DFT results

According to r2SCAN+D3(BJ), CaCs2H2Cl2 (space group P4/mmm) has a volume of 31.0 Å³/atom. According to DFT-PBEsol, Ag3Cu3Sn2 (space group Pmm2) (-1% biaxial strain in the (001) plane) has a volume of 16.1 Å³/atom.